DFT results

bare Ru(0001), dimethylbis(methylcyclopentadienyl)hafnium adsorbed on a full inhibitor layer of aniline (bound by aniline → C6H6N* + ½ H2; 1.9 per nm²), 1.57 nm² cell by transition-state theory on rev-vdW-DF2//r2SCAN+rVV10 (remark: not checked against measurements; with estimated vibrations) => Arrhenius activation energy of molecular desorption (250 °C) 0.72 eV, log10 of the rate constant of molecular desorption in s⁻¹ (150 °C) 9.8, log10 of the rate constant of molecular desorption in s⁻¹ (250 °C) 11.4, log10 of the rate constant of molecular desorption in s⁻¹ (350 °C) 12.5
amorphous SiO2 with 4.1 OH per nm², reaction O-H* + Cu(dmap)2 → O-Cu(dmap)* + Hdmap (Cu(dmap)2 = bis(1-dimethylamino-2-propoxo)copper) at a full inhibitor layer of (dimethylamino)trimethylsilane (bound by SiMe3(NMe2) + H* → SiC3H9* + C2H7N; 2.8 per nm²), less one molecule per cell,, 1.45 nm² cell, gas at 10 Pa by transition-state theory on ωB97M-V//r2SCAN+rVV10 (remark: not checked against measurements; an unconfirmed saddle; one patch of a glass that a learned potential made; the slab has a lower form; with estimated vibrations) => log10 of the net rate per site in s⁻¹, ignoring competing reactions (150 °C) 0.3, log10 of the net rate per site in s⁻¹, ignoring competing reactions (250 °C) 0.4, log10 of the net rate per site in s⁻¹, ignoring competing reactions (350 °C) 0.0
a-HfO2 with a surface OH coverage of 6.7 per nm², reaction O-H* + Hf(MeCp)2Me(OMe) → O-Hf(MeCp)2Me* + MeOH (Hf(MeCp)2Me(OMe) = methoxo(methyl)bis(methylcyclopentadienyl)hafnium) at a full inhibitor layer of ethanol (bound by EtOH + OH* → C2H5O* + H2O; 5.9 per nm²), A = 1.19 nm², P = 10 Pa by transition-state theory on rev-vdW-DF2//r2SCAN+rVV10 (remark: not checked against measurements; a surface atom is drawn up, over an unknown barrier; one patch of a glass that a learned potential made; the separated products may be too high; with estimated vibrations) => Arrhenius activation energy of desorption of the gaseous product (250 °C) 0.30 eV, log10 of the rate constant of desorption of the gaseous product in s⁻¹ (250 °C) 12.8
amorphous MoO3 with 4.1 OH per nm² (a model of molybdenum's native oxide), reaction O-H* + HfCl4 → O-HfCl3* + HCl at a full inhibitor layer of ethanol (bound by EtOH + OH* → C2H5O* + H2O; 3.4 per nm²), less one molecule per cell,, 1.46 nm² cell by rev-vdW-DF2//r2SCAN+rVV10 (remark: not checked against measurements; one patch of a glass that a learned potential made) => reaction energy (from the separated reactants to the separated products) 0.07 eV
pristine TiN(100), tricarbonyl(trimethylenemethane)ruthenium adsorbed on a full inhibitor layer of benzaldehyde (bound by benzaldehyde → benzaldehyde*; 2.2 per nm²), less one molecule per cell,, A = 1.78 nm², P = 10 Pa by transition-state theory on optB88-vdW//r2SCAN+rVV10 (remark: not checked against measurements; with estimated vibrations) => log10 of the equilibrium fractional coverage by the intact molecule, ignoring reactions (250 °C) -4.9
amorphous TiO2 with 4.1 OH per nm², carrying the product of O-H* + MoO2(acac)2 → O-MoO2(acac)* + Hacac, reaction MoO2(acac)* + H2 → MoHO2* + Hacac, 1.46 nm² cell by rev-vdW-DF2//r2SCAN+rVV10 (remark: not checked against measurements; a higher saddle may lie on the way; one patch of a glass that a learned potential made; the precursor's own reaction is doubtful) => activation barrier (from the adsorbed state) 1.53 eV, transition-state energy (relative to the separated reactants) 1.43 eV
bare W(110), reaction MoO2Br2 → MoO2Br* + Br* at a full inhibitor layer of aniline (bound by aniline → C6H6N* + ½ H2; 2.7 per nm²), less one molecule per cell,, 1.48 nm² cell, gas at 10 Pa by transition-state theory on optB88-vdW//r2SCAN+rVV10 (remark: not checked against measurements; with estimated vibrations) => Arrhenius activation energy of the reaction from the adsorbed state (400 °C) 0.29 eV, log10 of the rate constant of the reaction from the adsorbed state in s⁻¹ (400 °C) 11.0, log10 of the reverse rate constant in s⁻¹ (400 °C) 11.9, log10 of the forward rate per site in s⁻¹, ignoring the reverse reaction (400 °C) 4.1
(3 OH + 1 H2O) per 4 top Ga atoms on GaN(0001), reaction O-H* + MoO2Cl2 → O-MoO2Cl* + HCl, A = 1.05 nm², P = 10 Pa by transition-state theory on ωB97M-V//r2SCAN+rVV10 (remark: not checked against measurements; other bonds change too; the polar slab has an unscreened field; the slab has a lower form) => Arrhenius activation energy of desorption of the gaseous product (250 °C) 0.31 eV, log10 of the rate constant of desorption of the gaseous product in s⁻¹ (250 °C) 12.6